DFT results

Task: estimate the r2SCAN on HSE06 geometries result for Cd(Al) in 2H-aluminum nitride (charge 0, spin 1/2, about C3v symmetry, nucleus: N with 3 Al at 1.83 to 1.87 Å and 1 Cd at 2.12 Å, 3.49 Å from the atom with the most spin, mean of 3 alike) (remark: in a test radical the isotropic part was over 25% off the all-electron value).
Answer: isotropic part of the nitrogen-14 hyperfine tensor 2.63 MHz and dipolar hyperfine coupling T of ¹⁴N (A∥ = A_iso + 2T) 3.33 MHz

Q: What does r2SCAN on HSE06 geometries give for Mo(i) in hexagonal gallium nitride (charge +3, spin 3/2, about Cs symmetry, nucleus: Ga with 4 N at 1.81 to 2.07 Å and 1 Mo at 2.44 Å, 2.44 Å from the atom with the most spin, mean of 2 alike)?
A: The e²qQ/h for ⁶⁹Ga is -63.8 MHz and the net unpaired spin inside the atomic Voronoi polyhedron is 0.028 electrons.